Computed values

cubic AgHf2Se4 [Fd-3m] was studied in r2SCAN+rVV10, where its magnetization M equals 0.00 μ_B/atom.

monoclinic NiAl2ZrN4 [Pc] was studied in r2SCAN meta-GGA (remark: the magnetic order is undecided), where its magnetization M equals 0.05 μ_B/atom.

triclinic Ru3O4 [P-1] was studied in r2SCAN meta-GGA, where its magnetization M equals 0.02 μ_B/atom.

Within r2SCAN meta-GGA, cubic TiMn7Co16Si8 [Fm-3m] is found to have a magnetization M of 1.16 μ_B/atom.

Within r2SCAN meta-GGA, monoclinic Nd2PdPb [Pm] (remark: 4f moments left out) is found to have a magnetization M of 0.00 μ_B/atom.

FeCoAl4 [P4/mmm] was studied in r2SCAN meta-GGA, where its magnetization M equals 0.00 μ_B/atom.

triclinic Be2Sb2O7 [P-1] was studied in r2SCAN meta-GGA, where its magnetization M equals 0.00 μ_B/atom.

orthorhombic ScPt3Al [Cmmm] was studied in r2SCAN meta-GGA, where its magnetization M equals 0.00 μ_B/atom.

orthorhombic Zn4In2AsPTe4 [Pmm2] was studied in r2SCAN+rVV10, where its magnetization M equals 0.00 μ_B/atom.

hexagonal BaMnSc2S5 [P6_3/mmc] was studied in r2SCAN meta-GGA, where its magnetization M equals 0.00 μ_B/atom.

Within r2SCAN meta-GGA, monoclinic SrYO2 [P2_1/m] (remark: the magnetic order is undecided) is found to have a magnetization M of 0.02 μ_B/atom.

Within r2SCAN+rVV10, rhombohedral ScSn2Bi3 [R3m] is found to have a magnetization M of 0.00 μ_B/atom.

Within r2SCAN meta-GGA, cubic cesium auride (CsAu) [P2_13] is found to have a magnetization M of 0.00 μ_B/atom.

Within DFT (PBEsol), monoclinic Sr3Ti2VN6 [P2_1/m] is found to have a magnetization M of 0.00 μ_B/atom.

Within r2SCAN meta-GGA, orthorhombic BaMg2O3 [Immm] is found to have a magnetization M of 0.00 μ_B/atom.

monoclinic Ge2Si [C2] was studied in r2SCAN meta-GGA, where its magnetization M equals 0.00 μ_B/atom.

Within r2SCAN+U, orthorhombic V2SiO4 [Imma] is found to have a magnetization M of 0.00 μ_B/atom.

Cr3Fe3BeGe2 [P-62m] was studied in r2SCAN meta-GGA, where its magnetization M equals 0.00 μ_B/atom.

Within r2SCAN meta-GGA, spinel zinc thioaluminate is found to have a magnetization M of 0.00 μ_B/atom.

tetragonal Rh5BeAl4 [P4/mmm] was studied in r2SCAN meta-GGA, where its magnetization M equals 0.00 μ_B/atom.

Within DFT (PBEsol), orthorhombic MnTh2N3 [Immm] is found to have a magnetization M of 0.00 μ_B/atom.

tetragonal CsAg5Te3 [P4_2/mnm] was studied in HSEsol, where its magnetization M equals 0.00 μ_B/atom.

Within r2SCAN meta-GGA, rhombohedral YMgRu3Zn [R3m] (remark: the magnetic order is undecided) is found to have a magnetization M of 0.31 μ_B/atom.

Within r2SCAN meta-GGA, orthorhombic MgTa2N4 [P2_12_12_1] is found to have a magnetization M of 0.00 μ_B/atom.

Within r2SCAN meta-GGA, CrMn4C2 [C2/c] is found to have a magnetization M of 0.16 μ_B/atom.

triclinic CoAu2Te5 [P-1] was studied in r2SCAN+rVV10, where its magnetization M equals 0.00 μ_B/atom.

orthorhombic CsBI4 [Pnma] was studied in r2SCAN meta-GGA, where its magnetization M equals 0.00 μ_B/atom.

monoclinic CuNi3Fe5Cr3O16 [Cm] was studied in r2SCAN meta-GGA, where its magnetization M equals 0.04 μ_B/atom.

Within r2SCAN meta-GGA, orthorhombic Zr2Ge3 [C222_1] is found to have a magnetization M of 0.00 μ_B/atom.

Within r2SCAN meta-GGA, FeGe4As [P3m1] is found to have a magnetization M of 0.00 μ_B/atom.

Within r2SCAN+rVV10, trigonal NaInSb [P-3m1] is found to have a magnetization M of 0.00 μ_B/atom.

orthorhombic AuSiNS [Pna2_1] was studied in r2SCAN+rVV10, where its magnetization M equals 0.00 μ_B/atom.